Simulation summary

Compound & Space group & Case & Functional & Result & measured \\
\hline
Ag2YInTe4 & I-4 & - & DFT-r2SCAN & V/N 36 Å^3/atom & - \\
Pd6FeMn & Fm-3m, cubic & -1.5% biaxial strain parallel to (001) & CHGNet 0.3.0 (machine-learned potential) & V/N 15 Å^3/atom & - \\
PbSiC2 & P3m1, trigonal & cell parameters taken from SnSiC2 & BLYP & calculated VBM–CBM gap 0.4 eV & - \\
Ga8CoY2 & P4/mmm, tetragonal & +0.8% biaxial strain parallel to (110) & DFT (LDA) & a 4.131 Å; cell length c 10.95 Å; ρ_calc 7.065 g/cm3; mean nearest-neighbor separation 2.684 Å; d_min(Co–first shell) 2.423 Å; maximum distance from Co to its first-shell neighbors 2.423 Å & unstrained Ga8CoY2 (Ho2CoGa8 type, P4/mmm): a = 4.226, c = 11.04 Å \\